Simulation summary

With DFT-PBEsol, we obtain for yttrium at the cerium position (YCe) in CeFe2P2 (I4/mmm, tetragonal) (1-in-5 replacement) a density of states within about 0.4 eV of the Fermi level of 1.231 states/eV per atom.